Simulation summary

Task: estimate the HSE result for a neutral interstitial silver atom (Ag_i) in SrSi2-type BaSi2 (48 atoms/cell) (remark: doubtful).
Answer: calculated widest band gap in the vicinity of the Fermi level 0.280 eV
When undoped BaSi2 (Pnma) is measured, the band gap is 1.3 eV.

Task: estimate the MN15 result for W substituting for Zn in ZnTe (space group F-43m) (1 in 16) (remark: doubtful).
Answer: calculated widest band gap in the vicinity of the Fermi level 2.334 eV
Measurements on undoped ZnTe (sphalerite, F-43m) find a band gap of 2.25 eV (at Γ).

Task: estimate the HSE result for Sn3GeS3Se5 (space group P3m1, No. 156).
Answer: calculated widest band gap in the vicinity of the Fermi level 0.762 eV and calculated ε(lowest unoccupied) − ε(highest occupied) 0.762 eV

Q: What does r²SCAN give for cadmium at the aluminum position (Cd_Al) in CsAlSe2 (space group Ama2, No. 40) (1 of 8 replaced)?
A: The calculated widest band gap in the vicinity of the Fermi level is 3.099 eV and the calculated ε(lowest unoccupied) − ε(highest occupied) is 0.000 eV.

Q: What does r²SCAN+D3(BJ)-ATM give for a neutral zinc-on-tin antisite defect (Zn_Sn) in Mg3ZnSn2O8 (space group Imm2, No. 44) (28 atoms/cell)?
A: The calculated widest band gap in the vicinity of the Fermi level is 2.454 eV and the calculated ε(lowest unoccupied) − ε(highest occupied) is 0.000 eV.

Task: estimate the LDA result for a neutral native rubidium interstitial (Rb_i) in RbAlS2 (space group Ama2, No. 40) (48 atoms/cell).
Answer: calculated widest band gap in the vicinity of the Fermi level 2.795 eV and calculated ε(lowest unoccupied) − ε(highest occupied) 0.000 eV

Q: What does HSE12 give for selenium at the bromine position (Se_Br) (site 1 of 2) in Sc7CoBr12 (space group R-3, No. 148) (dopant: Se, 8.33%) (remark: doubtful)?
A: The calculated widest band gap in the vicinity of the Fermi level is 0.945 eV.

Q: What does HSE give for aluminum at the indium position (Al_In) in In4GaP5 (space group I-4, No. 82) (dopant: Al, 25%)?
A: The calculated widest band gap in the vicinity of the Fermi level is 2.102 eV and the calculated ε(lowest unoccupied) − ε(highest occupied) is 2.102 eV.
In experiments on undoped Ga0.2In0.8P (alloy, F-43m), the band gap is 1.54 eV (single crystal, 300 K, direct, absorption).

Q: What does HSE give for carbon at the silicon position (C_Si) in zircon-type HfSiO4 (1 of 6 replaced)?
A: The calculated widest band gap in the vicinity of the Fermi level is 6.731 eV and the calculated ε(lowest unoccupied) − ε(highest occupied) is 6.731 eV.
When undoped HfSiO4 (amorphous) is measured, the band gap is 6.0 eV.

Q: What does HSE give for Zn2In2O5 (space group R3m)?
A: The calculated widest band gap in the vicinity of the Fermi level is 2.476 eV and the calculated ε(lowest unoccupied) − ε(highest occupied) is 2.476 eV.
In the lab, Zn2In2O5 (phase not stated) shows a band gap of 2.9 eV (3.6e+20 carriers per cm³).

Task: estimate the DD-PBE0 result for gallium at the carbon position (Ga_C) in SiC2N4 (space group Pn-3m, No. 224) (1 of 16 replaced).
Answer: calculated widest band gap in the vicinity of the Fermi level 3.736 eV, calculated ε(lowest unoccupied) − ε(highest occupied) 2.877 eV, net spin magnetization integrated over the cell 1 μB and maximum local spin moment 0.372 μB

Q: What does HSE06+D3 give for P substituting for Se in NbSeI3 (space group C2/c) (1 in 8)?
A: The calculated widest band gap in the vicinity of the Fermi level is 1.060 eV, the calculated ε(lowest unoccupied) − ε(highest occupied) is 1.060 eV, the net spin magnetization integrated over the cell is 1 μB and the maximum local spin moment is 0.372 μB.

Task: estimate the HSE result for a neutral native rubidium interstitial (Rb_i) in Rb2MnI6 (space group Fm-3m, No. 225) (36 atoms/cell).
Answer: calculated widest band gap in the vicinity of the Fermi level 2.242 eV, net spin magnetization integrated over the cell 13 μB and maximum local spin moment 4.200 μB

Q: What does DD-RSH-CAM give for rhodium at the copper position (Rh_Cu) in stannite Cu2CdSiTe4 (space group I-42m, No. 121) (1 of 8 replaced) (remark: doubtful: a hybrid seldom loses a moment, so this one has probably kept a false state from its start)?
A: The calculated widest band gap in the vicinity of the Fermi level is 0.289 eV, the calculated ε(lowest unoccupied) − ε(highest occupied) is 0.000 eV, the net spin magnetization integrated over the cell is 0.000 μB and the maximum local spin moment is 0.001 μB.

Q: What does HSE give for a neutral vacancy on the oxygen sublattice (V_O) in SrScPO (space group Pmc21, No. 26) (32 atoms/cell) (remark: doubtful)?
A: The calculated widest band gap in the vicinity of the Fermi level is 1.235 eV.

Task: estimate the HSE06+SOC result for germanium at the antimony position (Ge_Sb) in LiTl2SbCl6 (space group C2/m, No. 12) (1 of 4 replaced).
Answer: calculated widest band gap in the vicinity of the Fermi level 1.765 eV, calculated ε(lowest unoccupied) − ε(highest occupied) 0.982 eV, net spin magnetization integrated over the cell 1 μB, maximum local spin moment 0.296 μB and maximum magnitude of the site-projected orbital moment 0.001 μB